thermal atomic layer deposition of Mo on Mo(110) from MoBr4 and Si2H6, with MoBr4 dosed first (doses: 10 Pa for 2 s then 100 Pa for 10 s, with 5 s purges) was studied in a mean-field microkinetic model on rev-vdW-DF2 (worse than guessing on published processes) (remark: this model missed its lab check; by-products leave only because the model's crowding weakens their binding; self-limited growth), where its net Mo growth per cycle (300 °C) equals 11 atoms/nm² and its net Mo growth per cycle (400 °C) equals 16 atoms/nm².